clean Pt(111) surface, MoO2Cl2 adsorbed on a full inhibitor layer of (dimethylamino)trimethylsilane (bound by SiMe3(NMe2) → SiC5H14N* + ½ H2; 1.8 per nm²), 1.67 nm² supercell by r2SCAN+rVV10 => shortest distance from the molecule's Cl to the surface's Pt 3.28 Å, height of the precursor's Mo above the undisturbed layer's top heavy atom 0.3 Å, net Bader charge of the adsorbed molecule -0.34 e